DFT results

Compound	Space group	Case	Method	Remark	E − E(parallel-spin start) [meV per Co atom]
Cu3Co	#63	up-down-up-down spin configuration	r2SCAN	doubtful	191.4